Simulation summary

Calculations on a 2D sheet of BiSbSeTe2 (-1.5% uniaxial strain along a shortest lattice vector) with HSE06@PBE yield a calculated minimum vertical band gap of 1.425 eV.
Calculations on TiNbSr2O6 in P4/mmm, No. 123 with MACE-MPA-0 (machine-learned potential) (remark: without LO-TO splitting) yield a highest phonon wavenumber at q = 0 (without LO–TO splitting) of 562 cm-1.
With HSE06, we obtain for ordered Cs0.5Li0.5Te in P63/mmc, No. 194 a calculated band gap of 0.78 eV.
With PBE+D3(BJ), we obtain for ordered ReS0.5SeTe0.5 in P-3m1, No. 164 a net magnetic moment μ of 0.07 μB per atom.